Calculated properties

Q: What does rev-vdW-DF2 give for Mo$_3$S$_4$Te$_2$ [P3m1]?
A: The volume is 20.7 Å³ per atom.